According to r2SCAN, tetragonal CaPd5Ga2 [I4/mmm] (no spin) has a ρ of 9.26 g cm⁻³ and a total density of states (TDOS) at E_F of 0.346 per eV per atom. At the r2SCAN level, monoclinic K2Ni3F8 [C2/m] shows a ρ of 3.52 g cm⁻³, an energy above the convex hull of competing phases of 62 meV/atom and a cohesive energy of 4.24 eV/atom. According to r2SCAN, tetragonal YAgHg2F8 [I422] has a ρ of 7.23 g cm⁻³, an energy above the convex hull of competing phases of 24 meV/atom and a cohesive energy of 3.72 eV/atom. According to vdW-DF-cx, tetragonal ScSbTe [P4/nmm] has a ρ of 6.58 g cm⁻³, an energy above the convex hull of competing phases of -4 meV/atom and a total density of states (TDOS) at E_F of 0.25 per eV per atom.